First-principles data

Formula & Case & Method & Remark & E$_{m}$ of the substitutional Zn–Cu vacancy pair along [$\bar{1}$01] [eV] & E$_{m}$ of the substitutional Zn–Cu vacancy pair along [1$\bar{2}$1] [eV] \\
\hline
Zn diffusion along the Cu(111)/N-terminated WC-type TaN(0001) coincidence interface & 4:3 coincidence cell, rotation angle 30°, TaN strained by -0.6% and -0.6% & RPBE & the same calculation in r2SCAN missed its lab check; an idealized interface & 0.42 & 0.42 \\